Simulation summary

Ba2TaN3 [C2/c] / r²SCAN+rVV10 / max. Brillouin FOM (n⁷p²/ρv) 211.3 10⁻⁹ m² s/kg / pressure coefficient of the mean refractive index 6.02 10⁻³ per GPa / max. stress optical coefficient (SOC) 8.9 per TPa / maximum acousto-optic figure of merit M2 for longitudinal waves 6.00 10⁻¹⁵ s³/kg
AgMg2InS4 [Pmn21, no. 31] / DFT-r2SCAN / calculated density 3.51 g/cc / ΔE vs. competing phases 14 meV atom⁻¹ / cohesive energy (E_coh) 3.68 eV atom⁻¹